DFT results

TASK predicts that a Ge vacancy near the interface of SiO2 on relaxed Si0.75Ge0.25(001) (Si0.75Ge0.25 side of interface 1, d = 7.9 Å, NN = 1 Ge + 3 Si) (remark: one site in one model; one charge is only metastable; not converged with the cell's size; the same calculation in HSE06 missed its lab check) has a (-2/-3) charge transition level above the VBM of Si0.75Ge0.25 of 1.46 eV.